Computed values

| crystal | system | theory | deformation energy of the sheet [eV] |
|---|---|---|---|
| single In adatom on suspended single-layer 1H-MoS2 in which one vertical S pair is replaced by O | transition-state structure for through-plane migration across the sheet | r2SCAN+rVV10 | 7.33 |
| one niobium atom on an unsupported 1T-SnS2 monolayer with two sulfur vacancies, one on each side, at the closest possible distance | transition-state structure for through-plane migration across the sheet | r2SCAN+rVV10 | 4.40 |
| one gallium atom on an unsupported 1H-WSe2 monolayer with two neighbouring selenium vacancies on the upper side | transition-state structure for through-plane migration across the sheet | r2SCAN+rVV10 | 3.86 |